LDA on r2SCAN+rVV10 geometries predicts that a free-standing HfO2 slab (parent phase: antipolar orthorhombic Pbca, orientation: (100), cation layers: 6) (indices w.r.t. 10.0×5.2×5.0 Å cell, O swapped for 2 F on both sides, 2× per side per 26 Å²) (remark: not checked against measurements) has a surface energy (mean of both faces, relative to the crystal and free HF and H2O at 0 K) of -1.0 J/m², an energy relative to the bulk monoclinic (P21/c) phase and free HF and H2O at 0 K of -250.3 meV per cation, an energy of the crystal that it was cut from relative to the bulk monoclinic (P21/c) phase of 28.9 meV per cation, an energy change from the bare film (per O replaced by 2 F, taking up HF and giving off H2O, negative if favorable) of -2.617 eV and a magnitude of the difference between its faces' vacuum levels of 0.00 eV.

r2SCAN on r2SCAN+rVV10 geometries predicts that a free-standing (010) film of 6 cation layers cut from monoclinic (P21/c) ZrO2 (with 4 H2O taken up on each face per 27 Å² cell) (remark: the same calculation in r2SCAN+rVV10 missed its lab check) has a surface energy (mean of both faces, relative to the crystal and free H2O at 0 K) of -1.0 J/m² and an energy change from the bare film (per H2O taken up, negative if favorable) of -0.991 eV.

HSE06 on r2SCAN+rVV10 geometries gives a free-standing (100) slab of polar orthorhombic (Pca21) Hf0.5Zr0.5O2 with 7 cation layers (P ∥ c, alternating Hf/Zr planes, unpassivated) (remark: not checked against measurements) a surface energy (mean of both faces) of 1.5 J/m², an energy relative to the bulk monoclinic (P21/c) phase of 396.5 meV per cation, an energy of the crystal that it was cut from relative to the bulk monoclinic (P21/c) phase of 66.5 meV per cation and a vacuum level at the polarization's positive face minus that at its negative face of -0.25 eV.

one-shot HSE06 on r2SCAN+rVV10 orbitals and geometries predicts that a substrate-free film of 4 cation layers cut parallel to (110) from crystalline TiO2 of the α-PbO2 structure type (Pbcn) (indices based on a 4.5 × 5.5 × 4.9 Å unit cell, bare surfaces) (remark: not checked against measurements) has a surface energy (mean of both faces) of 1.0 J/m².

r2SCAN+rVV10//rev-vdW-DF2 gives RhSi(101) surface in Pnma (outer planes as cut: Si/Si/Rh2/Rh2 at depths of 0.0/0.5/0.7/2.4 Å, axes: 5.6 × 3.1 × 6.4 Å) (remark: not checked against measurements) a surface energy of 2.3 J/m².

LDA on rescaled PBEsol geometries predicts that Al3Sc(223) surface (L12 structure, unreconstructed, vicinal to (111), lowest-energy edge termination in PBEsol at midway chemical potentials, whose least coordinated atom is Sc with 7 neighbours, with 0.33 more Sc atoms per period than the crystal and its terraces would have) (remark: not checked against measurements) has a surface energy (chemical potentials midway between the pure elements' limits) of 1.6 J/m².

r2SCAN+rVV10 on rescaled PBEsol geometries predicts that RuAl(320) surface in Pm-3m (miscut from (110), not reconstructed, second most favorable edge in PBEsol at the middle of the chemical potential range, most undercoordinated atom Ru with 8 neighbors, 0.5 Al atoms per period short of the bulk-plus-terrace count) (remark: not checked against measurements; run without spin, though a magnetic state lies lower) has a surface energy (chemical potentials midway between the pure elements' limits) of 3.3 J/m².